Relaxed structures from a DFT study of Bi at the Σ3 (110) twist grain boundary in bcc Mo

They can include metastable forms and reference structures, such as a clean host or a free molecule. Learned potentials proposed many of the starting structures, and made any amorphous part.

A periodic cell (BiMo155), relaxed in r2SCAN with the first 24 atoms held:
156
Lattice="7.7178 5.4573 0 -7.7178 5.4573 0 -1.2939 -1.0299 29.1011" pbc="T T T"
Mo -3.859 4.106 0.008
Mo 3.859 4.106 0.008
Mo -3.859 6.834 0.008
Mo 3.859 6.834 0.008
Mo -1.278 2.285 0.075
Mo 1.276 3.164 0.08
Mo -1.278 5.014 0.075
Mo 6.44 5.014 0.075
Mo -6.442 5.892 0.08
Mo 1.276 5.893 0.08
Mo -1.278 7.742 0.075
Mo 1.276 8.621 0.08
Mo -3.873 1.317 26.81
Mo 1.288 2.204 26.816
Mo -3.873 4.046 26.81
Mo 3.845 4.046 26.81
Mo -6.43 4.932 26.816
Mo 1.288 4.933 26.816
Mo -3.873 6.774 26.81
Mo 1.288 7.661 26.816
Mo -1.293 0.379 26.88
Mo -1.293 3.108 26.88
Mo -1.293 5.836 26.88
Mo -1.293 8.565 26.88
Mo -0.001 1.365 2.281
Mo 2.574 2.28 2.267
Mo -2.576 3.185 2.268
Mo -0.002 4.094 2.281
Mo -5.144 5.008 2.268
Mo 2.574 5.009 2.268
Mo -2.575 5.913 2.267
Mo 5.143 5.913 2.268
Mo -0.002 6.823 2.281
Mo 2.572 7.738 2.267
Mo -2.575 8.642 2.267
Mo -0.002 9.551 2.281
Mo -1.29 2.283 4.493
Mo 1.286 3.188 4.491
Mo -3.862 4.099 4.485
Mo 3.856 4.098 4.486
Mo -1.29 5.011 4.493
Mo 6.428 5.012 4.493
Mo -6.433 5.916 4.49
Mo 1.286 5.915 4.491
Mo -3.861 6.828 4.486
Mo 3.857 6.827 4.487
Mo -1.29 7.74 4.492
Mo 1.285 8.643 4.491
Mo -0.005 1.375 6.717
Mo 2.571 2.283 6.718
Mo -2.579 3.193 6.718
Mo -0.003 4.104 6.716
Mo -5.146 5.011 6.716
Mo 2.571 5.013 6.718
Mo -2.579 5.922 6.715
Mo 5.136 5.92 6.715
Mo -0.005 6.831 6.717
Mo 2.571 7.74 6.718
Mo -2.58 8.652 6.715
Mo -0.005 9.561 6.715
Mo -1.295 2.292 8.937
Mo 1.281 3.194 8.943
Mo -3.866 4.108 8.949
Mo 3.853 4.107 8.945
Mo -1.294 5.016 8.944
Mo 6.425 5.021 8.942
Mo -6.437 5.922 8.938
Mo 1.282 5.921 8.941
Mo -3.864 6.835 8.946
Mo 3.855 6.838 8.949
Mo -1.293 7.746 8.939
Mo 1.282 8.651 8.938
Mo -0.009 9.563 11.145
Mo -0.009 1.388 11.155
Mo 2.572 2.296 11.163
Mo -2.589 3.204 11.185
Mo -0.006 4.114 11.159
Mo -5.156 5.013 11.154
Mo 2.568 5.022 11.167
Mo -2.58 5.928 11.161
Mo 5.137 5.924 11.166
Mo -0.003 6.842 11.154
Mo 2.565 7.742 11.163
Mo -2.579 8.655 11.159
Mo 6.427 5.034 13.35
Mo -6.494 5.916 13.296
Mo -1.288 2.322 13.375
Mo 1.27 3.196 13.361
Mo -3.865 4.075 13.417
Mo 3.858 4.099 13.428
Mo -1.274 5.047 13.355
Mo 1.277 5.914 13.381
Mo 3.856 6.819 13.43
Mo -3.823 6.861 13.384
Mo -1.273 7.77 13.355
Mo 1.271 8.626 13.362
Mo -0.097 1.35 15.672
Mo -2.591 2.189 15.746
Mo 0.002 4.049 15.682
Mo -2.493 4.888 15.747
Mo 5.138 4.932 15.735
Bi -5.141 5.788 15.704
Mo -0.009 6.767 15.668
Mo -2.583 7.674 15.735
Mo -0.027 9.469 15.678
Mo -5.15 2.981 15.759
Mo 2.582 3.175 15.769
Mo 2.577 5.805 15.754
Mo 1.273 2.204 17.942
Mo -1.288 8.562 17.947
Mo -1.301 0.379 17.957
Mo -1.289 3.102 17.968
Mo -3.862 4.014 17.961
Mo 3.854 4.031 17.962
Mo -6.477 4.905 18.022
Mo 1.271 4.942 17.961
Mo -1.279 5.832 17.957
Mo 3.86 6.729 17.97
Mo -3.827 6.771 18.026
Mo 1.278 7.642 17.957
Mo -0.013 1.298 20.182
Mo -2.582 2.213 20.169
Mo -5.146 3.101 20.181
Mo 2.562 3.114 20.183
Mo -0.002 4.011 20.162
Mo -2.569 4.925 20.187
Mo 5.146 4.929 20.178
Mo -5.154 5.839 20.191
Mo 2.565 5.836 20.177
Mo -0.011 6.752 20.174
Mo -2.57 7.663 20.179
Mo -0.01 9.473 20.174
Mo -1.291 0.384 22.404
Mo -3.863 1.296 22.405
Mo 1.277 2.202 22.406
Mo -1.291 3.111 22.414
Mo -3.865 4.024 22.405
Mo 3.854 4.024 22.401
Mo -6.439 4.929 22.405
Mo 1.275 4.928 22.405
Mo -1.295 5.84 22.402
Mo -3.865 6.755 22.404
Mo 1.275 7.658 22.401
Mo -1.293 8.572 22.422
Mo -0.008 1.299 24.625
Mo -2.577 2.202 24.621
Mo -5.153 3.118 24.613
Mo 2.564 3.119 24.614
Mo -7.727 4.029 24.622
Mo -0.01 4.029 24.622
Mo -2.576 4.932 24.624
Mo 5.138 4.935 24.629
Mo -5.152 5.847 24.61
Mo 2.565 5.847 24.609
Mo -0.006 6.755 24.629
Mo -2.576 7.661 24.621

A periodic cell (BiMo155), relaxed in r2SCAN with the first 24 atoms held:
156
Lattice="7.7178 5.4573 0 -7.7178 5.4573 0 -1.2939 -1.0299 29.1011" pbc="T T T"
Mo -3.859 4.106 0.008
Mo 3.859 4.106 0.008
Mo -3.859 6.834 0.008
Mo 3.859 6.834 0.008
Mo -1.278 2.285 0.075
Mo 1.276 3.164 0.08
Mo -1.278 5.014 0.075
Mo 6.44 5.014 0.075
Mo -6.442 5.892 0.08
Mo 1.276 5.893 0.08
Mo -1.278 7.742 0.075
Mo 1.276 8.621 0.08
Mo -3.873 1.317 26.81
Mo 1.288 2.204 26.816
Mo -3.873 4.046 26.81
Mo 3.845 4.046 26.81
Mo -6.43 4.932 26.816
Mo 1.288 4.933 26.816
Mo -3.873 6.774 26.81
Mo 1.288 7.661 26.816
Mo -1.293 0.379 26.88
Mo -1.293 3.108 26.88
Mo -1.293 5.836 26.88
Mo -1.293 8.565 26.88
Mo 0.002 1.356 2.279
Mo 2.577 2.271 2.27
Mo -2.572 3.175 2.267
Mo 0.001 4.085 2.284
Mo -5.141 4.999 2.267
Mo 2.576 4.999 2.267
Mo -2.572 5.904 2.27
Mo 5.146 5.904 2.27
Mo 0.002 6.815 2.279
Mo 2.577 7.728 2.271
Mo -2.572 8.633 2.268
Mo 0.002 9.543 2.283
Mo -1.286 2.265 4.496
Mo 1.29 3.17 4.491
Mo -3.855 4.083 4.489
Mo 3.863 4.083 4.489
Mo -1.283 4.998 4.488
Mo 6.433 4.995 4.492
Mo -6.427 5.899 4.494
Mo 1.29 5.898 4.494
Mo -3.857 6.811 4.486
Mo 3.86 6.809 4.482
Mo -1.285 7.722 4.494
Mo 1.29 8.627 4.491
Mo 0.004 1.348 6.716
Mo 2.58 2.258 6.717
Mo -2.571 3.169 6.706
Mo 0.004 4.075 6.722
Mo -5.141 4.986 6.717
Mo 2.58 4.987 6.717
Mo -2.573 5.897 6.724
Mo 5.149 5.895 6.726
Mo 0.003 6.804 6.718
Mo 2.58 7.715 6.721
Mo -2.572 8.624 6.715
Mo 0.004 9.533 6.717
Mo -1.291 2.258 8.942
Mo 1.294 3.168 8.936
Mo -3.851 4.068 8.945
Mo -1.288 4.981 8.944
Mo 6.427 4.978 8.933
Mo -6.426 5.891 8.927
Mo 1.293 5.89 8.943
Mo -3.85 6.807 8.939
Mo 3.866 6.804 8.948
Mo 1.287 8.611 8.938
Mo 3.858 4.063 8.959
Mo -1.279 7.722 8.953
Mo -0.032 1.369 11.098
Mo -5.099 4.953 11.104
Mo 2.584 2.254 11.187
Mo -2.572 3.155 11.179
Mo 0.005 4.083 11.162
Mo 2.586 4.991 11.165
Mo -2.558 5.885 11.17
Mo 5.136 5.882 11.174
Mo -0.002 6.783 11.15
Mo 2.58 7.692 11.171
Mo -2.571 8.611 11.159
Mo 0.004 9.524 11.164
Mo -1.274 2.277 13.383
Mo 1.279 3.227 13.362
Mo -1.276 4.991 13.384
Mo 6.354 4.951 13.373
Bi -6.435 5.842 13.415
Mo 1.279 5.858 13.376
Mo -1.266 7.706 13.373
Mo 1.283 8.493 13.366
Mo -3.831 4.037 13.451
Mo 3.857 4.079 13.451
Mo -3.762 6.834 13.456
Mo 3.864 6.795 13.461
Mo -0.047 1.364 15.744
Mo -0.006 4.061 15.697
Mo -0.002 6.778 15.694
Mo -2.575 7.705 15.747
Mo -0.003 9.489 15.709
Mo -2.593 2.24 15.766
Mo -5.139 3.112 15.764
Mo 2.584 3.137 15.772
Mo -2.574 4.964 15.771
Mo 5.128 4.975 15.766
Mo -5.091 5.853 15.834
Mo 2.574 5.853 15.753
Mo -1.278 8.6 17.941
Mo -1.286 0.411 17.966
Mo 1.279 2.239 17.964
Mo -1.288 3.138 17.967
Mo -3.857 4.042 17.978
Mo 3.86 4.051 17.965
Mo -6.429 4.955 17.968
Mo 1.283 4.964 17.96
Mo -1.285 5.865 17.96
Mo -3.856 6.782 17.97
Mo 3.856 6.779 17.97
Mo 1.285 7.683 17.962
Mo -0.004 1.316 20.173
Mo -2.572 2.227 20.182
Mo -5.149 3.132 20.181
Mo 2.57 3.131 20.177
Mo -0.003 4.047 20.175
Mo -2.572 4.959 20.179
Mo 5.146 4.954 20.176
Mo -5.148 5.861 20.181
Mo 2.57 5.86 20.179
Mo -0.005 6.776 20.171
Mo -2.57 7.687 20.184
Mo -0.001 9.505 20.17
Mo -1.289 0.4 22.411
Mo -3.861 1.314 22.405
Mo 1.28 2.217 22.403
Mo -1.289 3.13 22.411
Mo -3.861 4.044 22.405
Mo 3.856 4.044 22.406
Mo -6.439 4.946 22.405
Mo 1.281 4.947 22.403
Mo -1.287 5.856 22.413
Mo -3.86 6.772 22.404
Mo 1.279 7.675 22.404
Mo -1.29 8.586 22.408
Mo -0.007 1.309 24.623
Mo -2.576 2.212 24.622
Mo -5.151 3.126 24.612
Mo 2.566 3.128 24.611
Mo -7.724 4.038 24.623
Mo -0.007 4.036 24.623
Mo -2.576 4.941 24.623
Mo 5.143 4.941 24.622
Mo -5.151 5.857 24.613
Mo 2.566 5.856 24.611
Mo -0.007 6.766 24.622
Mo -2.576 7.67 24.622

A periodic cell (BiMo155), relaxed in r2SCAN with the first 24 atoms held:
156
Lattice="7.7178 5.4573 0 -7.7178 5.4573 0 -1.2939 -1.0299 29.1011" pbc="T T T"
Mo -3.859 4.106 0.008
Mo 3.859 4.106 0.008
Mo -3.859 6.834 0.008
Mo 3.859 6.834 0.008
Mo -1.278 2.285 0.075
Mo 1.276 3.164 0.08
Mo -1.278 5.014 0.075
Mo 6.44 5.014 0.075
Mo -6.442 5.892 0.08
Mo 1.276 5.893 0.08
Mo -1.278 7.742 0.075
Mo 1.276 8.621 0.08
Mo -3.873 1.317 26.81
Mo 1.288 2.204 26.816
Mo -3.873 4.046 26.81
Mo 3.845 4.046 26.81
Mo -6.43 4.932 26.816
Mo 1.288 4.933 26.816
Mo -3.873 6.774 26.81
Mo 1.288 7.661 26.816
Mo -1.293 0.379 26.88
Mo -1.293 3.108 26.88
Mo -1.293 5.836 26.88
Mo -1.293 8.565 26.88
Mo 0.001 1.356 2.281
Mo 2.576 2.27 2.268
Mo -2.573 3.175 2.266
Mo 0.001 4.084 2.281
Mo -5.143 4.999 2.268
Mo 2.575 4.999 2.268
Mo -2.573 5.904 2.267
Mo 5.145 5.903 2.267
Mo 0.001 6.813 2.28
Mo 2.575 7.727 2.268
Mo -2.572 8.632 2.267
Mo 0.001 9.541 2.281
Mo -1.286 2.263 4.492
Mo 1.29 3.168 4.492
Mo -3.857 4.08 4.485
Mo 3.861 4.081 4.486
Mo -1.286 4.992 4.491
Mo 6.431 4.993 4.492
Mo -6.428 5.897 4.492
Mo 1.289 5.896 4.492
Mo -3.857 6.81 4.485
Mo 3.861 6.811 4.486
Mo -1.286 7.722 4.492
Mo 1.289 8.625 4.491
Mo 0.002 1.344 6.715
Mo 2.578 2.256 6.718
Mo -2.572 3.166 6.716
Mo 0.003 4.074 6.716
Mo -5.14 4.984 6.717
Mo 2.58 4.985 6.716
Mo -2.574 5.894 6.715
Mo 5.145 5.893 6.716
Mo 0.004 6.803 6.716
Mo 2.578 7.712 6.716
Mo -2.573 8.624 6.716
Mo 0.003 9.531 6.716
Mo -1.284 2.253 8.943
Mo 1.293 3.155 8.936
Mo -3.856 4.069 8.945
Mo 3.861 4.067 8.948
Mo -1.284 4.982 8.939
Mo 6.434 4.984 8.941
Mo -6.427 5.888 8.942
Mo 1.289 5.883 8.941
Mo -3.854 6.796 8.949
Mo 3.861 6.797 8.944
Mo -1.284 7.71 8.939
Mo 1.29 8.616 8.938
Mo 0.006 6.798 11.145
Mo 0.004 1.333 11.158
Mo 2.584 2.241 11.184
Mo -2.576 3.147 11.162
Mo 0.005 4.06 11.153
Mo -5.141 4.973 11.159
Mo 2.578 4.977 11.166
Mo -2.567 5.887 11.155
Mo 5.146 5.878 11.165
Mo 2.574 7.703 11.158
Mo -2.568 8.616 11.163
Mo 0 9.519 11.153
Mo -1.227 4.987 13.293
Mo -1.269 2.248 13.354
Mo 1.287 3.127 13.376
Mo -3.901 4.019 13.38
Mo 3.861 4.063 13.432
Mo 6.439 4.989 13.375
Mo -6.443 5.859 13.355
Mo 1.29 5.871 13.354
Mo -3.855 6.811 13.417
Mo 3.858 6.782 13.428
Mo -1.275 7.73 13.362
Mo 1.269 8.593 13.358
Mo -0.006 1.313 15.677
Mo -5.139 3.121 15.74
Mo 0.094 4.013 15.669
Bi -2.58 5.004 15.708
Mo 5.135 4.985 15.75
Mo 2.575 5.862 15.741
Mo 0.019 6.81 15.678
Mo 0.002 9.509 15.665
Mo -2.586 2.158 15.762
Mo 2.586 3.148 15.752
Mo -5.23 5.904 15.751
Mo -2.579 7.811 15.762
Mo -1.279 3.136 17.941
Mo 1.282 7.693 17.946
Mo -1.278 0.399 17.96
Mo 1.281 2.238 17.966
Mo -3.895 4.024 18.027
Mo 3.852 4.067 17.972
Mo -6.446 4.966 17.955
Mo 1.294 4.963 17.957
Mo -1.246 5.894 18.023
Mo -3.859 6.78 17.96
Mo 3.859 6.764 17.962
Mo -1.284 8.614 17.958
Mo -0.008 1.327 20.162
Mo -2.568 2.223 20.183
Mo -5.153 3.133 20.179
Mo 2.576 3.125 20.168
Mo 0.003 4.041 20.182
Mo -2.569 4.958 20.193
Mo 5.146 4.96 20.178
Mo -5.156 5.871 20.187
Mo 2.565 5.867 20.178
Mo 0.001 6.781 20.177
Mo -2.577 7.695 20.181
Mo 0.001 9.502 20.174
Mo -1.288 0.401 22.411
Mo -3.861 1.317 22.401
Mo 1.279 2.22 22.407
Mo -1.289 3.13 22.412
Mo -3.86 4.044 22.404
Mo 3.856 4.046 22.405
Mo -6.435 4.949 22.395
Mo 1.278 4.946 22.397
Mo -1.291 5.859 22.412
Mo -3.861 6.774 22.405
Mo 1.28 7.675 22.414
Mo -1.288 8.588 22.409
Mo -0.006 1.308 24.621
Mo -2.575 2.213 24.624
Mo -5.152 3.129 24.609
Mo 2.567 3.129 24.61
Mo -7.726 4.041 24.629
Mo -0.007 4.039 24.625
Mo -2.575 4.942 24.621
Mo 5.144 4.943 24.621
Mo -5.152 5.856 24.614
Mo 2.57 5.853 24.618
Mo -0.006 6.766 24.622
Mo -2.576 7.67 24.624

A periodic cell (BiMo155), relaxed in r2SCAN with the first 24 atoms held:
156
Lattice="7.7178 5.4573 0 -7.7178 5.4573 0 -1.2939 -1.0299 29.1011" pbc="T T T"
Mo -3.859 4.106 0.008
Mo 3.859 4.106 0.008
Mo -3.859 6.834 0.008
Mo 3.859 6.834 0.008
Mo -1.278 2.285 0.075
Mo 1.276 3.164 0.08
Mo -1.278 5.014 0.075
Mo 6.44 5.014 0.075
Mo -6.442 5.892 0.08
Mo 1.276 5.893 0.08
Mo -1.278 7.742 0.075
Mo 1.276 8.621 0.08
Mo -3.873 1.317 26.81
Mo 1.288 2.204 26.816
Mo -3.873 4.046 26.81
Mo 3.845 4.046 26.81
Mo -6.43 4.932 26.816
Mo 1.288 4.933 26.816
Mo -3.873 6.774 26.81
Mo 1.288 7.661 26.816
Mo -1.293 0.379 26.88
Mo -1.293 3.108 26.88
Mo -1.293 5.836 26.88
Mo -1.293 8.565 26.88
Mo 0 1.365 2.284
Mo 2.574 2.279 2.267
Mo -2.574 3.184 2.27
Mo 0 4.093 2.279
Mo -5.143 5.008 2.27
Mo 2.574 5.008 2.27
Mo -2.574 5.912 2.267
Mo 5.145 5.912 2.266
Mo -0.001 6.822 2.284
Mo 2.575 7.737 2.268
Mo -2.575 8.641 2.271
Mo 0 9.549 2.279
Mo -1.288 2.281 4.492
Mo 1.288 3.186 4.495
Mo -3.858 4.098 4.486
Mo 3.86 4.1 4.482
Mo -1.289 5.01 4.495
Mo 6.429 5.011 4.495
Mo -6.432 5.91 4.487
Mo 1.287 5.914 4.491
Mo -3.86 6.826 4.489
Mo 3.858 6.826 4.489
Mo -1.288 7.739 4.492
Mo 1.287 8.643 4.493
Mo 0 1.374 6.722
Mo 2.574 2.28 6.707
Mo -2.577 3.191 6.716
Mo -0.002 4.101 6.717
Mo -5.143 5.009 6.725
Mo 2.572 5.01 6.727
Mo -2.574 5.92 6.716
Mo 5.14 5.92 6.716
Mo -0.001 6.831 6.718
Mo 2.574 7.739 6.717
Mo -2.577 8.648 6.72
Mo 0 9.559 6.718
Mo -1.292 2.28 8.937
Mo 1.291 3.189 8.942
Mo -3.866 4.098 8.939
Mo 3.854 4.101 8.948
Mo -1.291 5.012 8.928
Mo 6.428 5.015 8.943
Mo -6.428 5.923 8.943
Mo 1.291 5.926 8.934
Mo -3.864 6.837 8.946
Mo -1.286 7.75 8.94
Mo 3.862 6.84 8.958
Mo 1.28 8.64 8.952
Mo 0.034 4.08 11.099
Mo -2.616 5.946 11.105
Mo -0.003 1.364 11.162
Mo 2.574 2.288 11.18
Mo -2.582 3.189 11.186
Mo -5.158 5.015 11.169
Mo 2.584 5.019 11.172
Mo 5.135 5.91 11.164
Mo -0.002 6.838 11.164
Mo 2.573 7.747 11.158
Mo -2.578 8.666 11.171
Mo 0.004 9.579 11.152
Mo -1.273 2.224 13.355
Mo 1.279 3.17 13.388
Bi -1.28 5.068 13.422
Mo 6.442 5.051 13.374
Mo -6.437 5.912 13.388
Mo 1.368 5.954 13.377
Mo 3.865 6.801 13.446
Mo -1.284 7.873 13.369
Mo 1.27 8.655 13.377
Mo -3.952 4.045 13.453
Mo 3.854 4.085 13.459
Mo -3.884 6.841 13.45
Mo -0.001 1.299 15.698
Mo -5.15 3.083 15.749
Mo 0.037 3.996 15.741
Mo 5.137 4.938 15.745
Mo -0.007 6.782 15.71
Mo -0.004 9.494 15.696
Mo -2.588 2.198 15.762
Mo 2.583 3.091 15.772
Mo -2.634 4.937 15.829
Mo -5.153 5.827 15.777
Mo 2.584 5.814 15.768
Mo -2.589 7.682 15.763
Mo 1.27 7.653 17.94
Mo -1.292 0.376 17.96
Mo 1.278 2.202 17.967
Mo -1.288 3.101 17.962
Mo -3.868 4.011 17.968
Mo 3.855 4.013 17.97
Mo -6.441 4.932 17.96
Mo 1.277 4.928 17.964
Mo -1.298 5.842 17.971
Mo 3.852 6.742 17.964
Mo -3.868 6.75 17.979
Mo -1.294 8.571 17.962
Mo -0.009 1.291 20.174
Mo -2.578 2.206 20.176
Mo -5.157 3.107 20.184
Mo 2.564 3.11 20.182
Mo -0.008 4.022 20.174
Mo -2.578 4.934 20.181
Mo 5.14 4.935 20.179
Mo -5.154 5.834 20.178
Mo 2.564 5.841 20.175
Mo -0.01 6.748 20.17
Mo -2.578 7.663 20.182
Mo -0.008 9.476 20.171
Mo -1.293 0.385 22.41
Mo -3.864 1.297 22.406
Mo 1.275 2.201 22.405
Mo -1.293 3.113 22.41
Mo -3.866 4.026 22.404
Mo 3.853 4.027 22.404
Mo -6.443 4.932 22.406
Mo 1.275 4.93 22.404
Mo -1.292 5.843 22.412
Mo -3.865 6.755 22.405
Mo 1.277 7.659 22.401
Mo -1.292 8.571 22.41
Mo -0.009 1.302 24.623
Mo -2.577 2.204 24.623
Mo -5.153 3.119 24.61
Mo 2.565 3.119 24.611
Mo -7.727 4.029 24.622
Mo -0.008 4.029 24.623
Mo -2.578 4.933 24.623
Mo 5.141 4.933 24.622
Mo -5.154 5.848 24.611
Mo 2.565 5.848 24.61
Mo -0.009 6.757 24.624
Mo -2.578 7.662 24.623

A periodic cell (BiMo155), relaxed in r2SCAN with the first 24 atoms held:
156
Lattice="7.7178 5.4573 0 -7.7178 5.4573 0 -1.2939 -1.0299 29.1011" pbc="T T T"
Mo -3.859 4.106 0.008
Mo 3.859 4.106 0.008
Mo -3.859 6.834 0.008
Mo 3.859 6.834 0.008
Mo -1.278 2.285 0.075
Mo 1.276 3.164 0.08
Mo -1.278 5.014 0.075
Mo 6.44 5.014 0.075
Mo -6.442 5.892 0.08
Mo 1.276 5.893 0.08
Mo -1.278 7.742 0.075
Mo 1.276 8.621 0.08
Mo -3.873 1.317 26.81
Mo 1.288 2.204 26.816
Mo -3.873 4.046 26.81
Mo 3.845 4.046 26.81
Mo -6.43 4.932 26.816
Mo 1.288 4.933 26.816
Mo -3.873 6.774 26.81
Mo 1.288 7.661 26.816
Mo -1.293 0.379 26.88
Mo -1.293 3.108 26.88
Mo -1.293 5.836 26.88
Mo -1.293 8.565 26.88
Mo 0 1.364 2.283
Mo 2.574 2.279 2.267
Mo -2.574 3.183 2.27
Mo -0.001 4.092 2.281
Mo -5.144 5.007 2.269
Mo 2.574 5.007 2.27
Mo -2.574 5.912 2.267
Mo 5.143 5.91 2.267
Mo 0 6.821 2.283
Mo 2.575 7.737 2.267
Mo -2.574 8.641 2.269
Mo -0.001 9.55 2.281
Mo -1.292 2.277 4.489
Mo 1.286 3.184 4.494
Mo -3.86 4.096 4.486
Mo 3.857 4.096 4.486
Mo -1.289 5.008 4.495
Mo 6.429 5.01 4.494
Mo -6.432 5.913 4.491
Mo 1.288 5.915 4.488
Mo -3.86 6.825 4.487
Mo 3.857 6.825 4.489
Mo -1.289 7.737 4.492
Mo 1.285 8.64 4.493
Mo -0.003 1.372 6.723
Mo 2.573 2.277 6.718
Mo -2.577 3.191 6.72
Mo -0.003 4.098 6.706
Mo -5.146 5.006 6.717
Mo 2.572 5.006 6.722
Mo -2.579 5.919 6.716
Mo 5.14 5.917 6.717
Mo -0.003 6.825 6.722
Mo 2.573 7.737 6.719
Mo -2.577 8.648 6.715
Mo -0.003 9.556 6.715
Mo -1.29 2.286 8.943
Mo 1.279 3.192 8.943
Mo -3.864 4.096 8.943
Mo 3.855 4.104 8.943
Mo -1.289 5.009 8.944
Mo 6.421 5.007 8.949
Mo -6.44 5.911 8.932
Mo 1.281 5.916 8.942
Mo -3.864 6.83 8.932
Mo 3.854 6.829 8.946
Mo -1.287 7.747 8.933
Mo 1.287 8.65 8.948
Mo 2.533 2.297 11.116
Mo -2.546 5.907 11.114
Mo -0.005 9.561 11.143
Mo -0.018 1.377 11.154
Mo -2.585 3.177 11.175
Mo -0.006 4.104 11.17
Mo -5.159 5.005 11.165
Mo 2.574 5.026 11.175
Mo 5.142 5.929 11.165
Mo 0.006 6.832 11.155
Mo 2.564 7.731 11.167
Mo -2.571 8.656 11.165
Mo -1.279 2.3 13.382
Mo 1.262 3.207 13.388
Mo -3.867 3.992 13.449
Mo 3.853 4.179 13.439
Mo -1.273 5.01 13.384
Mo 6.435 5.053 13.372
Mo -6.523 5.867 13.369
Mo 1.269 5.913 13.388
Mo 3.854 6.815 13.448
Mo -1.209 7.803 13.365
Mo 1.268 8.618 13.38
Bi -3.866 6.813 13.481
Mo -0.013 1.312 15.696
Mo -0.006 4.038 15.706
Mo 0.002 6.763 15.7
Mo -0.004 9.497 15.692
Mo -2.581 2.201 15.755
Mo -5.144 3.09 15.763
Mo 2.561 3.115 15.778
Mo -2.572 4.914 15.775
Mo 5.132 4.946 15.754
Mo -5.165 5.806 15.81
Mo 2.569 5.833 15.763
Mo -2.551 7.685 15.815
Mo -1.287 0.386 17.96
Mo 1.276 2.211 17.964
Mo -1.291 3.115 17.958
Mo -3.86 4.018 17.972
Mo 3.852 4.025 17.971
Mo -6.439 4.935 17.958
Mo 1.282 4.935 17.958
Mo -1.285 5.839 17.967
Mo -3.861 6.749 17.991
Mo 3.855 6.751 17.969
Mo 1.278 7.664 17.96
Mo -1.287 8.574 17.959
Mo -0.006 1.294 20.169
Mo -2.575 2.209 20.179
Mo -5.153 3.115 20.177
Mo 2.565 3.116 20.181
Mo -0.006 4.026 20.174
Mo -2.574 4.936 20.183
Mo 5.144 4.937 20.177
Mo -5.15 5.843 20.179
Mo 2.567 5.843 20.179
Mo -0.007 6.758 20.169
Mo -2.575 7.667 20.181
Mo -0.006 9.484 20.185
Mo -1.293 0.392 22.413
Mo -3.863 1.301 22.403
Mo 1.278 2.204 22.405
Mo -1.29 3.116 22.41
Mo -3.863 4.029 22.405
Mo 3.855 4.031 22.405
Mo -6.442 4.933 22.401
Mo 1.277 4.935 22.404
Mo -1.291 5.846 22.412
Mo -3.863 6.759 22.406
Mo 1.279 7.658 22.407
Mo -1.29 8.574 22.407
Mo -0.007 1.302 24.622
Mo -2.577 2.206 24.624
Mo -5.152 3.121 24.61
Mo 2.565 3.121 24.611
Mo -7.726 4.031 24.623
Mo -0.008 4.031 24.623
Mo -2.575 4.934 24.622
Mo 5.141 4.934 24.621
Mo -5.152 5.849 24.613
Mo 2.566 5.848 24.613
Mo -0.008 6.76 24.622
Mo -2.576 7.663 24.624
